DFT results

formula & system & theory & remark & maximum restoring force F_max on F [eV/Å] & height of the F atom above its initial position when the force peaks [Å] & θ_exit (from the surface normal, as the F comes clear) [°] & parallel kinetic energy E∥ of F on clearing the surface [eV] & substrate kinetic energy as the fluorine atom escapes from the surface [eV] & displacement of the most displaced slab atom as the fluorine atom clears the surface [Å] \\
\hline
reconstructed bare monoclinic HfO2(001) with O then replaced by 2 F at 8.5 per nm² & recoil ejection of F from the surface, F atom 2.54 Å below the topmost atom, with 3 F-Hf bonds to the surface, 16.88 eV recoil along the outward surface normal, 1.06 nm² cell, 0 K, single trajectory & r2SCAN molecular dynamics & - & 10.49 & 1.61 & 45 & 1.04 & 5.31 & 2.31 \\
reconstructed amorphous SiO2 surface with free OH, with 0.7 HF/nm² added & recoil ejection of F from the surface, T = 0 K, cell area A = 1.45 nm², E_recoil = 8.694 eV, outward and ⊥ surface, outermost F bound to 1 surface Si, single trajectory & r2SCAN molecular dynamics & a learned potential made the glass & 4.81 & 0.53 & 17 & 0.13 & 0.41 & 0.49 \\